Simulation summary

Q: What does B3LYP-D4/C-PCM give for Ge–Ge scission by F⁻ in aqueous media (germanium modeled as the Ge(GeH3)2(OH)–GeH3 cluster) (3 additional explicit water molecules, 1 M etchant, direct pathway without adduct formation) (remark: this method missed its lab check; ωB97M-V's barriers for Ge and SiGe are far above those from measured etch rates)?
A: The Gibbs energy rise at 25 °C (between the two points that set ωB97M-V's barrier) is 133.0 kJ/mol.

Task: estimate the B3LYP-D4/C-PCM result for the aqueous oxidation of the Si-H bond of Si(OSiH3)(SiH3)2-H (a cluster model of silicon's native oxide) by peracetic acid (3 additional explicit water molecules, 1 M etchant, stepwise oxidation) (remark: this method missed its lab check).
Answer: Gibbs energy rise at 25 °C (between the two points that set ωB97M-V's barrier) 99.3 kJ/mol

Task: estimate the B3LYP-D4/C-PCM result for water-induced Ge–Ge bond scission in the GeH(OH)2-GeH3 cluster model of germanium in aqueous solution (pure water, 3 explicit water molecules added, direct reaction, no adduct formed) (remark: this method missed its lab check; ωB97M-V's barriers for Ge and SiGe are far above those from measured etch rates).
Answer: Gibbs energy rise at 25 °C (between the two points that set ωB97M-V's barrier) 143.9 kJ/mol

Task: estimate the B3LYP-D4/C-PCM result for In-P bond breaking by H2O in the water-solvated In(OH)2(H2O)-PH2 cluster model of InP (hydrolysis in pure H₂O, 2 explicit waters in addition to the reactants) (remark: this method missed its lab check; the metal has fewer neighbors than in many solids, so may react far more easily than its film; the metal may hold too few waters; ωB97M-V's barriers on metals are below measured ones).
Answer: Gibbs energy rise at 25 °C (between the two points that set ωB97M-V's barrier) 85.9 kJ/mol

Task: estimate the B3LYP-D4/C-PCM result for the aqueous Si–Ge cleavage reaction between HF2⁻ and Si(OSiH3)3-GeH3 (a molecular model of SiGe with a native oxide overlayer) (1 M etchant, 3 more waters treated explicitly, associative channel) (remark: this method missed its lab check; B3LYP-D4 and ωB97M-V disagree, so the saddle may be misplaced; ωB97M-V's barriers for Ge and SiGe are far above those from measured etch rates).
Answer: Gibbs energy rise at 25 °C (between the two points that set ωB97M-V's barrier) 89.8 kJ/mol

Q: What does B3LYP-D4/C-PCM give for silicon–carbon bond scission by the NH2O⁻ ion in water for SiC or SiCO modeled as the cluster Si(OH)3-CH2SiH3 (1 M etchant, 3 more waters treated explicitly, associative channel) (remark: this method missed its lab check; B3LYP-D4 and ωB97M-V disagree, so the saddle may be misplaced)?
A: The Gibbs energy rise at 25 °C (between the two points that set ωB97M-V's barrier) is 158.1 kJ/mol.

Q: What does B3LYP-D4/C-PCM give for the breaking of the silicon-silicon bond in Si(SiH3)2(OH)-SiH3 (a molecular model of silicon) by liquid water (associative mechanism, in pure water, 3 extra water molecules treated explicitly) (remark: this method missed its lab check)?
A: The Gibbs energy rise at 25 °C (between the two points that set ωB97M-V's barrier) is 113.7 kJ/mol.

Task: estimate the B3LYP-D4/C-PCM result for the aqueous cleavage of the Si-O bond of Si(OH)F2-OH by HF (3 further explicit waters, etchant at 1 mol/L, associative path) (remark: this method missed its lab check).
Answer: Gibbs energy rise at 25 °C (between the two points that set ωB97M-V's barrier) 30.4 kJ/mol

Task: estimate the B3LYP-D4/C-PCM result for the reaction in water in which HF, acting with acetic acid, cleaves the Si–O bond of a Si(OH)3-OSi(OH)3 cluster used to model SiO2 (microsolvated by 3 additional H2O, c(preassociated etchant) = 1 mol/L, associative path) (remark: this method missed its lab check).
Answer: Gibbs energy rise at 25 °C (between the two points that set ωB97M-V's barrier) 37.8 kJ/mol

Q: What does B3LYP-D4/C-PCM give for the aqueous cleavage of the Si-O bond of SiF3-OSi(OH)3 (a cluster model of SiO2) by two HF (3 further explicit waters, etchant at 1 mol/L, its parts already together, associative path) (remark: this method missed its lab check)?
A: The Gibbs energy rise at 25 °C (between the two points that set ωB97M-V's barrier) is 22.6 kJ/mol.

Q: What does B3LYP-D4/C-PCM give for the aqueous cleavage of the Si-C bond of Si(OH)3-CH=CH2 (a cluster model of a low-k film, as made or after a plasma) by acid hydrolysis with H3O⁺ (3 additional explicit water molecules, 1 M etchant, direct pathway without adduct formation) (remark: this method missed its lab check; probably too high, as the hydronium must stay beside the bond)?
A: The Gibbs energy rise at 25 °C (between the two points that set ωB97M-V's barrier) is 126.6 kJ/mol.

Q: What does B3LYP-D4/C-PCM give for the aqueous cleavage of the Si-Si bond of Si(SiH3)2(OH)-SiH3 (a cluster model of silicon) by HF2⁻ with NH4⁺ (3 further explicit waters, etchant at 1 mol/L, its parts already together, associative path) (remark: this method missed its lab check)?
A: The Gibbs energy rise at 25 °C (between the two points that set ωB97M-V's barrier) is 106.1 kJ/mol.

Q: What does B3LYP-D4/C-PCM give for the H3O⁺-assisted cleavage of the Si–N bond of Si(NH2)2F-NHSiH3 (a Si3N4 model cluster) by H3PO4 in water (microsolvated by 3 additional H2O, c(preassociated etchant) = 1 mol/L, associative path) (remark: this method missed its lab check; probably overstates the barrier, as another protonated group would leave first; ωB97M-V's Si-N barriers are far below those from measured etch rates)?
A: The Gibbs energy rise at 25 °C (between the two points that set ωB97M-V's barrier) is 49.2 kJ/mol.

Task: estimate the B3LYP-D4/C-PCM result for the aqueous cleavage of the Si-O bond of SiF2-O in the ring SiF2O(SiH2O)2 (a cluster model of strained SiO2) by F⁻ (1 M etchant, 3 more waters treated explicitly, associative channel) (remark: this method missed its lab check).
Answer: Gibbs energy rise at 25 °C (between the two points that set ωB97M-V's barrier) 27.8 kJ/mol

Q: What does B3LYP-D4/C-PCM give for Si-O acid hydrolysis of Si(NHSiH3)(OSiH3)(OH)-OSiH3 (SiON cluster model) by H3O⁺(aq) (1 M etchant, 3 more waters treated explicitly, associative channel) (remark: this method missed its lab check)?
A: The Gibbs energy rise at 25 °C (between the two points that set ωB97M-V's barrier) is 66.1 kJ/mol.

Task: estimate the B3LYP-D4/C-PCM result for aqueous-phase Si–O bond scission by HF + H3O⁺ in the SiO2 model cluster SiF3-OSiH3 (microsolvated by 3 additional H2O, c(preassociated etchant) = 1 mol/L, associative path) (remark: this method missed its lab check).
Answer: Gibbs energy rise at 25 °C (between the two points that set ωB97M-V's barrier) 59.4 kJ/mol

Task: estimate the B3LYP-D4/C-PCM result for NH3-mediated hydrolytic cleavage of the Si–Si bond of the silicon model cluster SiH2(SiH3)-SiH3 in water (1 M etchant, 3 more waters treated explicitly, associative channel) (remark: this method missed its lab check).
Answer: Gibbs energy rise at 25 °C (between the two points that set ωB97M-V's barrier) 103.7 kJ/mol

Task: estimate the B3LYP-D4/C-PCM result for B–O cleavage of [B(OH)3-OSiH3]⁻(aq) by OH⁻(aq) (borosilicate glass cluster model) (1 M etchant, +3 explicit H2O, dissociative route) (remark: this method missed its lab check; continuum solvation is poor at so high a charge).
Answer: Gibbs energy rise at 25 °C (between the two points that set ωB97M-V's barrier) 51.0 kJ/mol

Q: What does B3LYP-D4/C-PCM give for the aqueous oxidation of the Si-Si bond of Si(SiH3)2(OH)-SiH3 (a cluster model of silicon) by H2O2 (no further explicit waters, etchant at 1 mol/L, one-step oxidation) (remark: this method missed its lab check; a closed shell was kept, though an open one is lower)?
A: The Gibbs energy rise at 25 °C (between the two points that set ωB97M-V's barrier) is 122.4 kJ/mol.

Task: estimate the B3LYP-D4/C-PCM result for the aqueous cleavage of the Si-O bond of SiH-O at a corner of the cage Si4O6, whose other corners bear H (a cluster model of hydrogen silsesquioxane) by H3PO4 (1 M etchant, 3 more waters treated explicitly, associative channel) (remark: this method missed its lab check).
Answer: Gibbs energy rise at 25 °C (between the two points that set ωB97M-V's barrier) 32.5 kJ/mol

Q: What does B3LYP-D4/C-PCM give for the aqueous cleavage of the Si-O bond of SiF3-OSO2OH (a cluster model of SiO2 in sulfuric acid) by water (helped by H3PO4) (1 M etchant, 3 more waters treated explicitly, associative channel) (remark: this method missed its lab check; a lower path may exist)?
A: The Gibbs energy rise at 25 °C (between the two points that set ωB97M-V's barrier) is 48.4 kJ/mol.

Task: estimate the B3LYP-D4/C-PCM result for H2PO4⁻-promoted Si–O bond hydrolysis of the SiO2 cluster model Si(OSiH3)(OH)2-OSiH3 in water (1 M etchant, 3 more waters treated explicitly, associative channel) (remark: this method missed its lab check).
Answer: Gibbs energy rise at 25 °C (between the two points that set ωB97M-V's barrier) 59.3 kJ/mol

Q: What does B3LYP-D4/C-PCM give for the Si(NH2)3-NH2 + HF reaction in water (Si–N bond breaking, silicon nitride cluster model) (1 M etchant, 3 more waters treated explicitly, associative channel) (remark: this method missed its lab check; ωB97M-V's Si-N barriers are far below those from measured etch rates)?
A: The Gibbs energy rise at 25 °C (between the two points that set ωB97M-V's barrier) is 11.8 kJ/mol.

Q: What does B3LYP-D4/C-PCM give for the splitting of the silicon–chlorine bond of SiH(SiH3)2–Cl (a cluster mimicking silicon etched with a halogen) by solvent water with assistance from HF (1 M etchant, 3 more waters treated explicitly, associative channel) (remark: this method missed its lab check; rough, as its top isn't a saddle)?
A: The Gibbs energy rise at 25 °C (between the two points that set ωB97M-V's barrier) is 44.1 kJ/mol.